silicon-I, Si_i-Ge_Si pair, total magnetic moment 1 μB for q = +1 and 0 μB for q = 0, metastable configuration at q = 0 by DFT (r2SCAN) (remark: one charge is never the lowest (negative U); it has rearranged away from the named sites; the carrier changes its orbital on the way; one vibration describes it poorly; such barriers missed their lab check, and real ones can be far lower) => Marcus capture barrier (electron capture at charge +1) 0.00 eV, Marcus capture barrier (hole capture at charge 0) 0.04 eV
4H-silicon carbide in P63mc, hexagonal, N_i-N_C pair, k-type C site, M = 1 μB (q = +1), M = 0 μB (q = 0), metastable structure at q = 0 by hybrid DFT (HSE06) (remark: it has rearranged away from the named sites; other motions may carry the capture; the carrier changes its orbital on the way; such barriers missed their lab check, and real ones can be far lower) => Marcus capture barrier (electron capture at charge +1) 0.07 eV
monoclinic zirconium dioxide, Pt_Zr, total magnetic moment 1 μB for q = -1 and 0 μB for q = -2, metastable configuration at q = -2 by DFT (r2SCAN) (remark: one charge is never the lowest (negative U); the host also self-traps holes; such barriers missed their lab check, and real ones can be far lower) => Marcus capture barrier (hole capture at charge -2) 1.06 eV
monoclinic HfO2 in P21/c, N on O's site next to a vacancy of O, on the O site with 3 Hf neighbours at a mean 2.08 Å and the O site with 3 Hf neighbours at a mean 2.08 Å, net spin 1 μB at charge +2 and 0 μB at charge +1, in a metastable form at charge +1 by DFT (r2SCAN) (remark: one charge is never the lowest (negative U); the host also self-traps holes; such barriers missed their lab check, and real ones can be far lower) => Marcus capture barrier (hole capture at charge +1) 0.00 eV